DFT results

Bromine-site tellurium (Te_Br) (next to 2 K, 3 Rb and 1 Tl) in Rb2KTlBr4 [#10] (1 in 16) was studied in optB88-vdW, where its total spin magnetic moment of the cell equals 1 Bohr magnetons and its highest spin moment of any atom equals 0.594 Bohr magnetons.
Within HSE06, indium-site thallium (Tl_In) (site 2 of 3) in Pt3In2 [#194] (1 in 16) (remark: doubtful) is found to have an electronic density of states near the Fermi level (within about 0.4 eV) of 0.152 states/eV per atom.